{"formula": "orthorhombic HfPN3", "sg": "Amm2, orthorhombic", "xc": "r2SCAN meta-GGA", "effective mass of electrons [m₀]": 0.53}
{"formula": "trigonal SnPtS4", "sg": "P3m1, trigonal", "xc": "DFT (PBE)", "effective mass of electrons [m₀]": 0.55}
{"formula": "rhombohedral RbAsF6", "sg": "R-3, rhombohedral", "case": "ε_[0001] = -0.8%, uniaxial", "xc": "PBE+D3", "remark": "doubtful: this method may have relaxed the cell to another structure than the given one", "effective mass of electrons [m₀]": 1.07}
{"formula": "HfZrSiGeTe8", "case": "free-standing 2D crystal, uniaxial strain of +2% parallel to the shortest primitive vector", "xc": "DFT (PBE)", "effective mass of electrons [m₀]": 0.37}
{"formula": "SnSiO4", "sg": "C2221", "xc": "DFT (PBE)", "effective mass of electrons [m₀]": 0.58}
{"formula": "tetragonal PbAl2HfO6", "sg": "P4/mmm, tetragonal", "case": "at p = 4 GPa", "xc": "r2SCAN meta-GGA", "effective mass of electrons [m₀]": 0.56}
{"formula": "trigonal Cd3ZnSe4", "sg": "P3m1, trigonal", "xc": "WC", "effective mass of electrons [m₀]": 0.07}
{"formula": "orthorhombic In2AlN3", "sg": "Cmc2_1, orthorhombic", "case": "+2.25% (100) biaxial strain", "xc": "DFT (PBEsol)", "effective mass of electrons [m₀]": 0.08}
{"formula": "HfZrTi2O8", "sg": "Pmm2", "xc": "PBE+D3(BJ)", "effective mass of electrons [m₀]": 0.97}
{"formula": "cubic Sr2InVO6", "sg": "Fm-3m, cubic", "case": "sheared by +2.25% between the [110] and [001] axes", "xc": "DFT (PBEsol)", "remark": "doubtful", "effective mass of electrons [m₀]": 2.08}
{"formula": "tetragonal RbSnBr2I", "sg": "P4/mmm, tetragonal", "xc": "DFT (PBEsol)", "remark": "doubtful: the gap is so narrow that the bands may be inverted", "effective mass of electrons [m₀]": 0.07}
{"formula": "α-NaOH", "case": "+1.5% (001) biaxial strain", "xc": "PBEsol+D3(BJ)", "effective mass of electrons [m₀]": 0.48}
{"formula": "Tl2BiSbTe4", "sg": "C2/m", "xc": "r2SCAN meta-GGA", "effective mass of electrons [m₀]": 0.12}
{"formula": "rhombohedral MgCaO2", "sg": "R-3m, rhombohedral", "case": "+2% (11-20) biaxial strain", "xc": "PBE+D3", "effective mass of electrons [m₀]": 0.37}
{"formula": "triclinic Ba3SrMo4O16", "sg": "P1, triclinic", "case": "+0.75% (010) biaxial strain", "xc": "DFT (PBEsol)", "remark": "doubtful", "effective mass of electrons [m₀]": 2.38}
{"formula": "MnTiO3-II", "case": "at p = 8 GPa", "xc": "BLYP", "remark": "doubtful", "effective mass of electrons [m₀]": 2.10}
{"formula": "orthorhombic AsNbO4", "sg": "Cmmm, orthorhombic", "xc": "DFT (PBE)", "effective mass of electrons [m₀]": 0.24}
{"formula": "In2GaN3", "sg": "Cm", "case": "-1.5% biaxial strain in the (010) plane", "xc": "DFT (PBEsol)", "remark": "doubtful: the gap is so narrow that the bands may be inverted", "effective mass of electrons [m₀]": 0.04}
{"formula": "Na2H6SnO6", "case": "free-standing 2D crystal", "xc": "PBEsol+D3(BJ)", "effective mass of electrons [m₀]": 0.58}
{"formula": "monoclinic AuSO3", "sg": "P2_1/m, monoclinic", "xc": "r2SCAN+D4", "effective mass of electrons [m₀]": 0.60}
{"formula": "tetragonal BiScAl2O6", "sg": "I-42m, tetragonal", "case": "at p = 4 GPa", "xc": "DFT (PBEsol)", "effective mass of electrons [m₀]": 0.30}
{"formula": "Ag3NbS4", "sg": "P-43m", "xc": "DFT-LDA", "effective mass of electrons [m₀]": 0.59}
{"formula": "trigonal In3GaTe2Se2", "sg": "P3m1, trigonal", "case": "ε_[1-100] = -2%, uniaxial", "xc": "PBE+D3(BJ)", "effective mass of electrons [m₀]": 0.07}
{"formula": "orthorhombic GeSnO3", "sg": "Amm2, orthorhombic", "xc": "PW91", "effective mass of electrons [m₀]": 0.36}